Simulation summary

According to rev-vdW-DF2, the reaction acac* → CH3C(CH)O* + CH3CO* on Al/Ru-terminated RuAl(110) (acac: acetylacetonate) (remark: this method missed its lab check) has an activation barrier relative to the adsorbed reactant of 0.74 eV.

At the DD-PBE0 on HSE06 geometries level, Ru on Ge's site in rutile GeO2 (P42/mnm) (charge +1, spin 3/2, about D2h symmetry, nucleus: Ru with 6 O at 1.91 to 1.94 Å, part of the defect and with the most spin) (remark: transition-metal guests' couplings missed their lab check; the orbital term is left out, and may be large) shows an A_iso(¹⁰¹Ru) of 67.0 MHz and a ¹⁰¹Ru uniaxial hyperfine parameter (A∥ − A_iso)/2 of -1.89 MHz.

According to LAK ΔSCF on r²SCAN geometries, an In atom (neighbours O at 2.02, 2.05, 2.09 and 2.12 Å; nearest metal Zn at 3.06 Å; 2.63 Å from the defect) at an O vacancy (charge +2; the missing O was bonded to 1 In, 1 Ga and 2 Zn; nearest metals Zn at 2.6 Å, In at 2.6 Å, Ga at 2.7 Å, Zn at 2.8 Å and Ga at 3.2 Å) in a-In–Ga–Zn–O with cation ratio In:Ga:Zn = 1:1:4 (remark: not checked against measurements; a learned potential made the glass; without the cell's charged background, about 0.2 eV higher per unit of positive charge) has an In 3d core-level shift (CLS) from the mean In binding energy in the pristine film of 0.58 eV.

At the HSE06 (partly with r²SCAN force constants) + T-matrix and Boltzmann transport level, O-site P (P_O) in cubic indium oxide (q = +3, P relaxed off-site to a vacancy–interstitial-like geometry, no electron–phonon scattering, defect density 1e20 cm⁻³) (remark: the same calculation in r2SCAN missed its lab check on dopants that give free carriers; the defect's scattering is probably a little low) shows a phonon thermal conductivity at 300 K with defect-induced force-constant changes but no mass difference of 7.74 W/m-K.

According to r²SCAN on HSE06 geometries, the C–C complex (C_N–C_N) in boron nitride (F-43m) (charge -1, spin 1/2, about C2v symmetry, nucleus: B with 1 C at 1.56 Å and 3 N at 1.57 to 1.58 Å, 1.56 Å from the atom with the most spin, mean of 4 alike) (remark: in a test radical the isotropic part was over 25% off the all-electron value) has an isotropic ¹¹B hyperfine coupling constant of -11.9 MHz and a ¹¹B anisotropic hyperfine constant b (A∥ = a + 2b) of 0.98 MHz.

At the scalar-relativistic r²SCAN level, an isolated neutral Hf–Hg atom pair (lowest unrestricted SCF solution located) shows an excess of α over β electrons at an interatomic distance of 1.6 Å of 4, an excess of α over β electrons at an interatomic distance of 1.8 Å of 4, an excess of α over β electrons at an interatomic distance of 2 Å of 4, an excess of α over β electrons at an interatomic distance of 2.2 Å of 2, an excess of α over β electrons at an interatomic distance of 2.4 Å of 2 and an excess of α over β electrons at an interatomic distance of 2.6 Å of 2.

According to RPBE on rescaled r²SCAN geometries, a free-standing 0.73 nm thick (100) film of OsSi (Pm-3m) (5 atomic layers, both faces Si-terminated, 300 K, current along [010]) (remark: not checked against measurements; a lower magnetic state may have been missed; functionals differ widely on its moments) has a G_ball/W of 9.03 G₀/nm, a Sharvin conductance per unit cross section GSh/A of 0.942 ×10¹⁵ S/m², a specific ballistic conductance (G/A) divided by its bulk value of 2.07 and a conductivity ratio σ/σ_bulk assuming equal, constant relaxation times of 0.700.

According to PW6B95-D3(BJ)//ωB97X-D3(BJ), the reactant complex of the gas-phase protolysis MoCl5 + PH3 → Mo(PH2)Cl4 + HCl (doublet) (remark: not checked against measurements) has an enthalpy change from the free reactants at 298 K of -64.8 kJ mol⁻¹.